First-principles data

formula & symmetry & functional & calculated band gap [eV] \\
\hline
BeCN$_{2}$ & P$\bar{3}$c1, no. 165 & DFT-r2SCAN & 2.53 \\